First-principles data

bare Cu(111), Si atom (bonded to 3 O and C) of intact adsorbed (3-aminopropyl)triethoxysilane, coverage 0.67 per nm² by r2SCAN ΔSCF on r2SCAN+rVV10 geometries (remark: not checked against measurements) → initial-state part of the Si 2p3/2 shift (relative to Si bonded to 3 O and C in gaseous APTES, after adding the adsorbate-free surface's work function) 1.29 eV
α-cristobalite SiO2(101) with 4.9 single silanols per nm², Si atom (in C6H18SbSi2Sn; bonded to 3 C and Sb; one of 2 alike) of the adsorbed product of the step O-SnCl* + Sb(SiMe3)3 → O-Sn(Sb(SiMe3)2)* + SiMe3Cl (earlier: SnCl2 binds at O-H and loses Cl as HCl), coverage 0.61 per nm² by r2SCAN ΔSCF on r2SCAN+rVV10 geometries (remark: its lab check passed, but had no case like this; the product may have lower forms) → initial-state Si 2p3/2 chemical shift referenced to the substrate signal -2.35 eV